First-principles data

Q: What does r²SCAN give for Cu2Ga2Te3S (C2)?
A: The median of the optical transition energies is 3.812 eV and the CuGaTe2–CuGaS2 mixing energy (I-42d endmembers as reference) is 30.65 meV atom⁻¹.

Task: estimate the MS0 result for orthorhombic perovskite SrZrO3 (Pnma).
Answer: median of the optical transition energies 8.945 eV

Q: What does TASK give for In2S3 (Cc)?
A: The median of the optical transition energies is 7.096 eV.

Task: estimate the DD-r²SCANH result for Ba3SiS5 (P-43m).
Answer: median of the optical transition energies 8.368 eV

Q: What does PBE0 give for KAu2PSe4 (I222)?
A: The median of the optical transition energies is 6.326 eV.

Q: What does PBEsol give for Li3PSe4 (I-42m)?
A: The median of the optical transition energies is 5.299 eV.

Task: estimate the DD-RSH-CAM result for Li4SrBi2 (C2/m).
Answer: median of the optical transition energies 3.353 eV

Q: What does SG4 give for Ba3P2S8 (P-3m1)?
A: The median of the optical transition energies is 6.123 eV.